With PET-OMat-S (machine-learned potential), we obtain for CsSnH (cesium tin hydride) (space group P2$_1$/m) a formation energy from the elements of -0.23 eV atom⁻¹.
With r2SCAN, we obtain for CdHg7Te8 (space group C2/m) (at 2 GPa) a density of states within about 0.4 eV of the Fermi energy of 0.449 states/eV per atom.
Calculations on C$_4$H$_6$N$_4$O$_3$Se$_2$ (space group P$\bar{1}$) (under 2 GPa) with HSE06+D3 yield a computed bandgap of 4.10 eV.
With r2SCAN, we obtain for Ga$_2$Al$_5$P$_7$ (gallium aluminum phosphide) (space group R3m) a formation energy from the elements of -0.68 eV atom⁻¹.
With PBEsol, we obtain for ordered HgBeSe$_{0.5}$Te$_{1.5}$ (space group P3m1) a cell volume per atom of 26.7 A^3/atom.
Calculations on intermetallic Li$_4$AuCu$_3$ (space group Pmm2) with PET-OMat-S (machine-learned potential) yield a lowest ω$_{opt}$(Γ) (< 0 if imaginary) of -38.17 cm^-1.
Calculations on ordered SnS$_{0.5}$Se$_{0.5}$ (space group R3m) with HISS+SOC yield a computed direct gap E$_g$,dir of 1.043 eV.
With PBEsol, we obtain for CsTaF$_3$ (cesium tantalum fluoride) (space group P6$_3$/mmc) a cell volume per atom of 18.3 A^3/atom.
Calculations on intermetallic Nb$_2$Cr$_3$Fe (space group R$\bar{3}$m) with PBEsol yield a cell volume per atom of 13.2 A^3/atom.
With r2SCAN, we obtain for AgInSe2 (space group P42/m) a conduction-band effective mass of 0.41 m_e.
With PBEsol, we obtain for Sr$_2$Ag$_2$TiSe$_5$ (strontium silver titanium selenide) (space group C2/m) a cell volume per atom of 23.4 A^3/atom.
Calculations on GeH$_2$F$_2$ (space group C2/m) with HSE06 (remark: doubtful) yield a direction-averaged hole mass m$_h$ (harmonic mean) of 2.162 m_e.